Computed values

[r2SCAN meta-GGA] KCN5O2 (P21/c): calculated direct band gap = 3.091 eV